Computed values

DFT-PBEsol predicts that the (210) surface of ReRuAl [P4mm] has a specific surface energy of 3.1 J m-2.
DFT (LDA) gives ErMg2Hg3 [#164] a volume of 20 Å^3/atom.